| crystal | space group | system | functional | remark | result |
|---|---|---|---|---|---|
| RuNiCu2 | P4/mmm | - | LAK | - | net spin moment 0.73 Bohr magnetons per atom |
| cesium sodium yttrium fluoride | Fm$\bar{3}$m | - | LDA | doubtful | direction-averaged hole mass m$_{h}$ (harmonic mean) 3.402 mₑ |
| Li$_{3}$AgO$_{3}$ | P4$_{2}$/mnm | - | PBE | - | direction-averaged hole mass m$_{h}$ (harmonic mean) 1.730 mₑ; isotropic shear modulus μ (Hill approximation) 33.88 GPa; Young's modulus (Voigt–Reuss–Hill average) 88.16 GPa; C11 121.2 GPa; C12 49.80 GPa; C13 52.82 GPa |
| CoNi$_{4}$Si$_{10}$ | Immm | (001) in-plane biaxial strain of -1.2% | LDA | - | density of states N(E) averaged over approximately E$_{F}$ ± 0.4 eV 0.216 states/eV per atom |